{"compound": "α-cristobalite SiO2(101) with 4.9 single silanols per nm²", "system": "reaction O-H* + O-Hf(NEtMe)3* → (O)2Hf(NEtMe)2* + HNEtMe (later ligand exchange; following O-H* + Hf(NEtMe)4 → O-Hf(NEtMe)3* + HNEtMe; the grafted Hf is bonded to one O and one OH of the surface), 1.63 nm² cell", "method": "RPBE//r2SCAN+rVV10", "remark": "not checked against measurements", "reaction energy (to the separated products) [eV]": -1.20, "reaction energy (to the separated products, at the best site found) [eV]": -1.35, "reaction energy (to the adsorbed products, before desorption) [eV]": -0.29, "desorption energy of the gaseous product [eV]": -0.91}
{"compound": "gas-phase dissociation SnMe3(vinyl)⁺ → SnMe2(vinyl) + CH3⁺", "method": "ωB97M-V//ωB97X-D3(BJ)", "remark": "not checked against measurements", "dissociation energy at 0 K [eV]": 4.13}
{"compound": "gas-phase reaction AlCl2Br → AlCl2 + Br", "method": "a collision-limit estimate on r2SCAN-D4//PBE0-D3(BJ)", "remark": "not checked against measurements", "log10 of an upper bound on the high-pressure rate constant in s⁻¹ (200 °C)": -28.1, "log10 of an upper bound on the high-pressure rate constant in s⁻¹ (300 °C)": -20.3, "log10 of an upper bound on the high-pressure rate constant in s⁻¹ (400 °C)": -14.9}
{"compound": "cubic zinc telluride (ZnTe)", "space_group": "F-43m", "system": "Ti replacing Zn (TiZn)", "method": "HSE06", "remark": "this method missed its lab check on levels", "emission width at 300 K (electron capture at charge +1) [eV]": 0.25}